Computed values

the gas-phase reaction Mg(Me-amd)2 + H2O → Mg(OH)(Me-amd) + HMe-amd (Me-amd: N,N'-dimethylacetamidinato) was studied in transition-state theory on ωB97M-V//PBE0-D3(BJ) (remark: not checked against measurements; the saddle lies below the separated products; the reactants first form a complex; the barrier from the reactants' complex may be much higher), where its decadic logarithm of the rate per molecule (s⁻¹) at T = 200 °C with 100 Pa of the co-reactant equals 4.7, its decadic logarithm of the rate per molecule (s⁻¹) at T = 300 °C with 100 Pa of the co-reactant equals 5.7 and its decadic logarithm of the rate per molecule (s⁻¹) at T = 400 °C with 100 Pa of the co-reactant equals 5.7.
the gas-phase reaction TiEt4 + H2S → TiEt3(SH) + C2H6 was studied in transition-state theory on r2SCAN-D4//PBE0-D3(BJ) (remark: not checked against measurements; the barrier from the reactants' complex may be much higher), where its decadic logarithm of the rate per molecule (s⁻¹) at T = 200 °C with 100 Pa of the co-reactant equals -0.7 and its decadic logarithm of the rate per molecule (s⁻¹) at T = 400 °C with 100 Pa of the co-reactant equals -0.1.
the gas-phase reaction Sc(OEt)3 + H2O → Sc(OH)(OEt)2 + EtOH was studied in transition-state theory on ωB97M(2)//PBE0-D3(BJ) (remark: not checked against measurements; the saddle lies below the separated products; the reactants first form a complex; the barrier from the reactants' complex may be much higher), where its decadic logarithm of the rate per molecule (s⁻¹) at T = 200 °C with 100 Pa of the co-reactant equals 6.9.
Within transition-state theory on ωB97M-V, the gas-phase reaction La(OMe)3 + NH3 → La(NH2)(OMe)2 + MeOH (remark: not checked against measurements; the saddle lies below the separated products; the reactants first form a complex; the barrier from the reactants' complex may be much higher) is found to have a decadic logarithm of the rate per molecule (s⁻¹) at T = 300 °C with 100 Pa of the co-reactant of 0.1 and a decadic logarithm of the rate per molecule (s⁻¹) at T = 400 °C with 100 Pa of the co-reactant of 1.3.
Within transition-state theory on CCSD(T)//PBE0-D3(BJ), the gas-phase reaction AlMeCl2 + NH3 → AlCl2(NH2) + CH4 (remark: not checked against measurements; the barrier from the reactants' complex may be much higher) is found to have a decadic logarithm of the rate per molecule (s⁻¹) at T = 200 °C with 100 Pa of the co-reactant of -0.5, a decadic logarithm of the rate per molecule (s⁻¹) at T = 300 °C with 100 Pa of the co-reactant of 0.0 and a decadic logarithm of the rate per molecule (s⁻¹) at T = 400 °C with 100 Pa of the co-reactant of 0.3.
the gas-phase reaction Mg(OMe)2 + NH3 → Mg(NH2)(OMe) + MeOH was studied in transition-state theory on r2SCAN-D4//PBE0-D3(BJ) (remark: not checked against measurements; the saddle lies below the separated products; the reactants first form a complex; the barrier from the reactants' complex may be much higher), where its decadic logarithm of the rate per molecule (s⁻¹) at T = 200 °C with 100 Pa of the co-reactant equals 1.7, its decadic logarithm of the rate per molecule (s⁻¹) at T = 300 °C with 100 Pa of the co-reactant equals 2.9 and its decadic logarithm of the rate per molecule (s⁻¹) at T = 400 °C with 100 Pa of the co-reactant equals 3.7.
Within transition-state theory on ωB97M-V//PBE0-D3(BJ), the gas-phase reaction Zr(OtBu)4 + H2O → Zr(OH)(OtBu)3 + tBuOH (remark: not checked against measurements; the saddle lies below the separated products; the reactants first form a complex; the barrier from the reactants' complex may be much higher) is found to have a decadic logarithm of the rate per molecule (s⁻¹) at T = 200 °C with 100 Pa of the co-reactant of 1.2, a decadic logarithm of the rate per molecule (s⁻¹) at T = 300 °C with 100 Pa of the co-reactant of 1.0 and a decadic logarithm of the rate per molecule (s⁻¹) at T = 400 °C with 100 Pa of the co-reactant of 0.9.